Calculated properties

formula; case; functional; remark; result
amorphous Al₂O₃ surface at a coverage of 7.2 OH per nm²; "surface O atom (bonded to H and 2 Al; donating an H bond to O; 2.5 Å below the adsorbate-free surface's top heavy atom) beside intact adsorbed SiCl2, surface coverage 0.90 nm⁻²"; r2SCAN on r2SCAN+rVV10 geometries; "one small patch, and a learned potential made the glass; the surface is metastable, as it has a lower form; at best metastable, as a reacted form is lower; a bond of the surface opens"; "net Bader charge of the oxygen atom in the ground state -1.61 e; Q_Bader of O (final state, incl. core-hole charge) -0.98 e"
alpha-quartz silica; Si vacancy defect, charge -4, atom: O with 1 Si at 1.54 Å, 1.7 Å from the defect; DFT (r2SCAN); -; "net Bader charge on O in the ground state -1.55 e; change in O Bader charge relative to the perfect crystal 0.07 e"
hydroxylated monoclinic HfO₂(1̄11) surface (2.3 terminal OH/nm², 2.3 bridging OH/nm²); "surface O atom (bonded to 3 Hf, and to Hf of the adsorbate; 1.3 Å below the adsorbate-free surface's top heavy atom) beside the adsorbed product of the step O-Hf(OMe)3* + H2O → O-Hf(OH)(OMe)2* + MeOH (earlier: Hf(OMe)4 monomer binds at O-H and loses OMe as MeOH), surface coverage 0.76 nm⁻²"; r2SCAN on r2SCAN+rVV10 geometries; the product may have lower forms; "net Bader charge of the oxygen atom in the ground state -1.36 e; Q_Bader of O (final state, incl. core-hole charge) -0.82 e"